First-principles data

The (110) surface plane of cubic GaPdY₂ (Fm3̄m) (t_film = 12.4 Å) was studied in r²SCAN+D3(BJ)-ATM, where its E_surf equals 1.22 J/m².
Within DFT-PBEsol, the (100) surface of Ni5In (Cmmm) (7.3 Å film) is found to have an E_surf of 2.13 J/m².
The (101̄0) surface plane of hexagonal In₃Mg₃NiRh₂ (P6̄2m) (t_film = 19.6 Å) was studied in DFT (r2SCAN), where its E_surf equals 1.33 J/m².
The (100) surface plane of tetragonal Cl₂Fr₄O (I4/mmm) (t_film = 8.7 Å) was studied in DFT-PBEsol, where its E_surf equals 0.11 J/m².
The (112̄0) surface plane of rhombohedral Co₃Fe (R3̄m) (t_film = 6.2 Å) was studied in MEAM (force field), where its E_surf equals 2.18 J/m².
Within hybrid DFT (HSE06), the (010) surface of LaCu2F6 (C2/m) (8.1 Å film) (remark: doubtful: it includes the strain energy of another functional's geometry) is found to have an E_surf of 0.23 J/m².
Within rev-vdW-DF2, the (110) surface plane of cubic CuMoTi₂ (Fm3̄m) (t_film = 8.7 Å) (remark: doubtful: it includes the strain energy of another functional's geometry) is found to have an E_surf of 2.31 J/m².
Within PET-OMat-S (machine-learned potential), the (110) surface plane of tetragonal Mo₃Nb₂Ti (P4/mmm) (t_film = 6.7 Å) is found to have an E_surf of 2.35 J/m².
The (101̄1) surface plane of rhombohedral CaO₃Ti (R3̄) (t_film = 13.1 Å) was studied in DFT (LDA) (remark: doubtful: it includes the strain energy of another functional's geometry), where its E_surf equals 1.25 J/m².
The (010) surface plane of orthorhombic RhSc₃ (Pnma) (t_film = 4.2 Å) was studied in r²SCAN+SOC (remark: doubtful: it includes the strain energy of another functional's geometry), where its E_surf equals 1.31 J/m².
Within hybrid DFT (HSE06), the (100) surface plane of orthorhombic GaSrZn (Imm2) (t_film = 9.2 Å) (remark: doubtful: it includes the strain energy of another functional's geometry) is found to have an E_surf of 0.86 J/m².
The (001) surface plane of cubic CaF₆Ti (Fm3̄m) (t_film = 4.1 Å) was studied in DFT (LDA), where its E_surf equals 0.48 J/m².
The (110) surface plane of tetragonal FeMn₄Ni₄Pt (P4/m) (t_film = 9.4 Å) was studied in PET-OMat-S (machine-learned potential), where its E_surf equals 1.94 J/m².
Within DFT (r2SCAN), the (100) surface plane of orthorhombic Cd₂HgSe₂Te (Imm2) (t_film = 11.0 Å) is found to have an E_surf of 0.26 J/m².
Within DFT (r2SCAN), the (100) surface plane of tetragonal Ag₃Ba₂S₂Se₂ (I4/mmm) (t_film = 7.1 Å) is found to have an E_surf of 0.45 J/m².
Within LAK, the (100) surface plane of tetragonal BGeNaO₄ (I4̄) (t_film = 12.1 Å) (remark: doubtful: it includes the strain energy of another functional's geometry) is found to have an E_surf of 1.51 J/m².
The (001) surface plane of orthorhombic Br₄CsGa (Pnma) (t_film = 10.0 Å) was studied in DFT (r2SCAN), where its E_surf equals 0.05 J/m².
Within hybrid DFT (HSE06), the (101̄0) surface plane of hexagonal Ni₃Ta₂Zn (P6₃/mmc) (t_film = 4.2 Å) (remark: doubtful: it includes the strain energy of another functional's geometry) is found to have an E_surf of 2.51 J/m².
Within hybrid DFT (HSE06), the (010) surface plane of orthorhombic AlCo₃Mn₂ (Cmmm) (t_film = 11.9 Å) (remark: doubtful: it includes the strain energy of another functional's geometry) is found to have an E_surf of 1.57 J/m².
The (101) surface of La2NiGa10 (I4/mmm) (12.7 Å film) was studied in PET-OMat-S (machine-learned potential), where its E_surf equals 0.76 J/m².
The (112̄0) surface plane of hexagonal LiPSr (P6₃/mmc) (t_film = 6.5 Å) was studied in PET-MAD-S 1.6 (machine-learned potential), where its E_surf equals 1.02 J/m².
Within hybrid DFT (HSE06), the (110) surface plane of tetragonal CuLa₄Zn (P4/mmm) (t_film = 10.5 Å) (remark: doubtful: it includes the strain energy of another functional's geometry) is found to have an E_surf of 0.77 J/m².
Within HISS, the (010) surface plane of monoclinic Cu₂GeHgS₃Se (Cm) (t_film = 11.7 Å) (remark: doubtful: it includes the strain energy of another functional's geometry) is found to have an E_surf of 0.46 J/m².
Within DFT (r2SCAN), the (110) surface plane of tetragonal PtTi (P4/mmm) (t_film = 17.7 Å) is found to have an E_surf of 2.29 J/m².
The (100) surface of Na2ZnSiSe4 (I-4) (6.7 Å film) was studied in DFT (r2SCAN) (remark: doubtful: it includes the strain energy of another functional's geometry), where its E_surf equals 0.29 J/m².
Within DFT (LDA), the (112̄0) surface plane of hexagonal AuCuZr (P6̄m2) (t_film = 13.4 Å) (remark: doubtful: it includes the strain energy of another functional's geometry) is found to have an E_surf of 2.16 J/m².
Within DFT (r2SCAN), the (010) surface plane of monoclinic As₄BGa₂In (Cm) (t_film = 9.8 Å) is found to have an E_surf of 0.49 J/m².
The (100) surface plane of tetragonal C₂TaZr (P4/nmm) (t_film = 9.6 Å) was studied in DFT-PBEsol, where its E_surf equals 3.46 J/m².
Within DFT-PBEsol, the (101̄0) surface plane of trigonal Au₂In₆Sn (P3̄m1) (t_film = 8.0 Å) is found to have an E_surf of 0.66 J/m².
Within DFT (r2SCAN), the (101̄0) surface plane of hexagonal In₂Rh (P6̄2m) (t_film = 6.4 Å) is found to have an E_surf of 1.09 J/m².
The (11-20) surface of Be6NiZn (R-3m) (7.3 Å film) was studied in SG4 (remark: doubtful: it includes the strain energy of another functional's geometry), where its E_surf equals 1.94 J/m².
The (100) surface plane of tetragonal CoIn₅ (I4/mcm) (t_film = 6.9 Å) was studied in DFT (r2SCAN) (remark: doubtful: it includes the strain energy of another functional's geometry), where its E_surf equals 0.57 J/m².